DFT results

We ran r²SCAN on a random alloy of Zr0.743Po0.257O2 (Fm-3m) (remark: The cell didn't keep the structure that is given, since its atoms lie 0.38 Å (rms) from their sites, so its values are those of a distorted form) and found that its average Zr–O bond length is 2.28 Å and its average Po–O bond length is 2.40 Å.
We ran r²SCAN on a random alloy of Al3BiC3 (R-3m) (remark: The cell didn't keep the structure that is given, since its atoms moved up to 1.6 Å from their sites, so its values are those of a distorted form) and found that its average Al–C bond length is 2.10 Å and its average Bi–C bond length is 2.58 Å.
When a random alloy of Pb0.733La0.267Se (Fm-3m) is calculated with r²SCAN+rVV10 (remark: The cell didn't keep the structure that is given, since its atoms moved up to 0.9 Å from their sites and it was strained by 5%, so its values are those of a distorted form), the average Pb–Se bond length is 3.18 Å and the average La–Se bond length is 3.03 Å.
When a random alloy of Zn0.857Sn0.143Se (F-43m) is calculated with r²SCAN (remark: The cell didn't keep the structure that is given, since its atoms moved up to 1.5 Å from their sites, so its values are those of a distorted form), the average Zn–Se bond length is 2.47 Å and the average Sn–Se bond length is 2.89 Å.